Calculated properties

r²SCAN+rVV10 predicts that Fm$\bar{3}$m HfN(100) grown on I4$_1$/amd Mg$_2$NF(001) has a closest atomic contact across the interface of 2.18 Å and an interfacial dipole of 0.936 eV.
r²SCAN+rVV10 gives P6$_3$/mmc Re(0001) grown on Fd$\bar{3}$m Lu$_2$Sn$_2$O$_7$(110) a closest atomic contact across the interface of 2.07 Å and an interfacial dipole of 1.34 eV.